According to rev-vdW-DF2, the C(CH2CH3)CH2CH2CH2CH ring adsorbed on Ir(100) has a shortest C–Ir bond length between adsorbate and surface of 2.14 Å, a longest C-C bond length in the adsorbate of 1.54 Å and a d_C–H of the adsorbed species of 1.15 Å.